Simulation summary

an N vacancy with added H near the interface of SiO2 on the polar faces of GaN, 1.3 Å into the GaN from interface 1, the Ga face, (0001), of GaN against SiO2 by r2SCAN (remark: one site in one model; shallow levels aren't counted; the passivant doesn't stay bonded at the defect; includes a wider rearrangement of the stack; its depth differs with its charge) → stable defect charge at E_F − E_V = 0, with E_V that of GaN 4 e, stable defect charge state at E_F = E_C of GaN 0.00 e